Calculated properties

## polar o-Hf$_{0.5}$Zr$_{0.5}$O$_2$ with 18.8% of the cations replaced by Dy and 4.69% of the O sites left vacant as compensation, fully relaxed (zero stress), one Hf$_{13}$Zr$_{13}$Dy$_6$O$_{61}$ SQS realization, single ferroelectric domain, Voigt axes 1 ∥ long lattice vector and 3 ∥ P counted from fluorite
r²SCAN+rVV10 results
remark: not checked against measurements; the polar phase is strongly distorted; a more distorted form of the stress-free polar phase is lower
elastic stiffness constant C$_{11}$: 311 GPa
elastic stiffness constant C$_{22}$: 384 GPa
elastic stiffness constant C$_{33}$: 366 GPa
elastic stiffness constant C$_{23}$: 133 GPa
elastic stiffness constant C$_{13}$: 99 GPa
elastic stiffness constant C$_{12}$: 134 GPa

## InGaZnO$_4$ quenched into the amorphous state at 3 K ps⁻¹, H atom (neighbours In at 1.81 Å (which has 4 O), Zn at 1.85 Å (4 O); nearest O at 2.48 and 2.63 Å) at an O vacancy holding two H (charge 0; as two H on metals; the missing O was bonded to 3 Ga; nearest metals Ga at 1.6 Å, Ga at 2.1 Å, Ga at 2.8 Å, Ga at 2.9 Å and Zn at 3.3 Å)
LAK on r²SCAN geometries results
remark: such values missed their lab check, which had only other elements; a learned potential made the glass; includes a lasting rearrangement of the glass
²H NMR quadrupolar coupling parameter C_Q: 0.067 MHz
quadrupolar asymmetry: 0.03

## surface reaction HCO(ads) → CO(ads) + H(ads) on C49-TiSi$_2$(021) with Si termination (lattice parameters a < c < b)
optB88-vdW//rev-vdW-DF2 results
remark: the same calculation in rev-vdW-DF2 missed its lab check
energy barrier for the surface reaction from the adsorbed initial state: 0.96 eV

## wurtzite AlN [P63mc], N on Al's site, charge +3, spin 1/2, about Cs symmetry, nucleus: Al with 4 N at 1.88 to 1.91 Å, 3.37 Å from the atom with the most spin
DD-PBE0 on HSE06 geometries results
remark: the isotropic part lacks core polarization
isotropic ²⁷Al HFCC: 0.73 MHz
axial hyperfine coupling constant b of ²⁷Al with A∥ = a + 2b: 0.60 MHz